First-principles data

1. amorphous Al<sub>2</sub>O<sub>3</sub> (bare surface), one impact of a neutral 50 eV Ar atom, incidence along the surface normal, lateral distance 0.83 Å to the O atom 1.5 Å below the top and 1.21 Å to the Al atom 1.9 Å below the top, slab temperature 0 K: r2SCAN meta-GGA (remark: not checked against measurements; one trajectory, not a mean; a learned potential made the glass) energy of the relaxed slab containing the Ar, plus the ejecta at rest, minus that of the untouched slab and the free projectile 4.27 eV
2. Si(100)-(2×1), with one F on each dimer atom, one impact of a neutral 50 eV Ar atom, incident at 55° from the normal, on a line that passes 1.84 Å from F 1.5 Å above the top and 1.23 Å from F 1.5 Å above the top, slab at 0 K: PBEsol on r2SCAN geometries (remark: not checked against measurements; one trajectory, not a mean) net energy change of the relaxed slab plus any departed species at rest, relative to the pristine slab and the free projectile 9.24 eV
3. fluorinated monoclinic HfO<sub>2</sub> ((-111) face) with 18.3 F per nm², after substitution of 2 F for O at 4.6 per nm², one impact of a neutral 50 eV Ar atom, incidence along the surface normal, lateral distance 0.85 Å to the F atom 2.1 Å below the top and 1.61 Å to the Hf atom 2.9 Å below the top, slab temperature 0 K: r2SCAN meta-GGA (remark: not checked against measurements; one trajectory, not a mean; too near zero to tell its sign) net energy change of the relaxed slab plus any departed species at rest, relative to the pristine slab and the free projectile 0.48 eV
4. α-quartz SiO<sub>2</sub>(0001) with 9.7 geminal silanols per nm² and an OH-for-Cl exchange density of 9.7 nm⁻², one impact of a neutral 50 eV Ar atom, 0° incidence (along the normal), aimed 0.1 Å from the top Si atom, passing an Cl 1.5 Å above the top at 1.31 Å and an Si at the top at 0.10 Å, slab temperature 0 K: r2SCAN meta-GGA (remark: not checked against measurements; one trajectory, not a mean) net energy change of the relaxed slab plus any departed species at rest, relative to the pristine slab and the free projectile 9.31 eV
5. one-layer-thick 2D MoS<sub>2</sub>, one impact of a neutral 5 eV O atom, incident along the normal, aimed at a point 0.1 Å from the highest Mo atom, on a line that passes 1.77 Å from S at the top and 1.80 Å from S at the top, slab at 0 K: PBEsol on r2SCAN geometries (remark: not checked against measurements; one trajectory, not a mean) energy of the relaxed slab containing the O, plus the ejecta at rest, minus that of the untouched slab and the free projectile -3.99 eV
6. clean (100) surface of MgO, one impact of a neutral 50 eV Ar atom, incident along the normal, on a line that passes 0.62 Å from O at the top and 1.48 Å from Mg at the top, slab at 0 K: RPBE on r2SCAN geometries (remark: not checked against measurements; one trajectory, not a mean) net energy change of the relaxed slab plus any departed species at rest, relative to the pristine slab and the free projectile 11.10 eV
7. reconstructed bare β-Si<sub>3</sub>N<sub>4</sub>(0001), one impact of a neutral 25 eV C atom, incidence along the surface normal, lateral distance 1.78 Å to the N atom 0.8 Å below the top and 0.46 Å to the Si atom 1.9 Å below the top, slab temperature 0 K: PBEsol on r2SCAN geometries (remark: not checked against measurements; one trajectory, not a mean) energy of the relaxed slab containing the C, plus the ejecta at rest, minus that of the untouched slab and the free projectile -5.72 eV